Simulation summary

r2SCAN+rVV10 run on Sr₃Ge₂P₄ [P2₁/c] finished: distance to the convex hull = 0.0 meV atom⁻¹, cohesive energy E_c = 4.09 eV per atom, crystallographic density D_x = 3.90 g/cm³